With r2SCAN+rVV10, we obtain for α-PbO$_2$-type TiO$_2$ co-doped with 1 Sb on Ti sites and 1 N on O sites in 16 formula units (most favorable arrangement found, no external stress) (remark: this method missed its lab check; these methods wrongly put other TiO2 phases below rutile; the α-PbO2-type cell's phonons weren't tested) an energy relative to the rutile phase of -26.1 meV per formula unit.